Simulation summary

formula; space group; case; functional; surface energy [J/m²]
RuNi; No. 12; (100) surface, 16.7 Å thick; SevenNet-0 (machine-learned potential); 2.2